{"formula": "intermetallic MnGa2Al", "sg": "Fm-3m, No. 225", "xc": "rSCAN", "remark": "not the ground state; doubtful: it includes the strain energy of another functional's geometry", "formation energy [eV/atom]": 0.09}
{"formula": "Pb2Sn2SeSTe2", "sg": "Pm, No. 6", "case": "-1% biaxial strain in the (001) plane", "xc": "LAK", "computed smallest direct gap [eV]": 0.514}
{"formula": "Mo2N", "sg": "I41/amd", "case": "+1.5% uniaxial strain along [100]", "xc": "MACE-MPA-0 (machine-learned potential)", "energy relative to the unstrained cell [meV/atom]": 3.766, "uniaxial stress, positive in tension [GPa]": 6.402}
{"formula": "Ga2AlAsSb2", "sg": "P3m1", "xc": "r2SCAN", "lowest optical phonon at the zone centre (negative if imaginary) [cm⁻¹]": 45.94}
{"formula": "Hf2SeSCl4", "sg": "P4/mmm, No. 123", "xc": "PET-MAD-S 1.6 (machine-learned potential)", "remark": "without LO-TO splitting", "highest zone-center phonon [cm-1]": 489}
{"formula": "BiSbTe3", "case": "free-standing 2D crystal, +3.2% biaxial strain in its plane", "xc": "HSE06@PBE", "computed band gap [eV]": 0.89}
{"formula": "ordered Ta0.5Nb0.5Ru", "sg": "P4/mmm, No. 123", "case": "-3.6% biaxial strain in the (001) plane, other dimensions held", "xc": "PBE", "mean distance to the nearest neighbour [Å]": 2.672, "shortest distance from Nb to its first shell of neighbours [Å]": 2.766, "longest distance from Nb to its first shell of neighbours [Å]": 2.954}
{"formula": "rutile (titanium dioxide)", "case": "+1.2% biaxial strain in the (001) plane", "xc": "GW (G₀W₀@PBE)", "computed smallest direct gap [eV]": 3.208, "experiment": "unstrained TiO2 (rutile, P42/mnm): smallest direct gap 3.2 eV"}